Computed values

[HISS] V_O with added H near the a-Al2O3/a-InGa3Zn2O8 interface, within non-crystalline InGa3Zn2O8, 2.6 Å from interface no. 1 (remark: one site in one model; the glass itself may hold the carrier; the passivant doesn't stay bonded at the defect; includes a wider rearrangement of the stack; the same calculation in HSE06 missed its lab check): thermodynamic transition level ε(+3/+1) relative to the valence band maximum of amorphous InGa3Zn2O8 = 3.23 eV